DFT results

| crystal | space group | system | functional | result |
|---|---|---|---|---|
| TiVS$_{2}$Se$_{2}$ | P3m1 | chlorine dopant on a sulfur site (next to 3 Ti), 12.5% Cl | PBE+D3(BJ) | density of states within about 0.4 eV of the Fermi level 0.470 states/eV per atom; spin polarisation near the Fermi level -12.21 %; net spin moment of the cell 2.807 μB; largest spin moment on one atom 0.789 μB |
| ordered Hf$_{0.5}$Zr$_{0.5}$N | Pmmn | (100) surface, 7.9 Å film | DFT-PBEsol | mean distance to the nearest neighbour 2.153 Å; distance between the film's outermost nuclei 6.268 Å; shortest distance between two atoms 2.065 Å |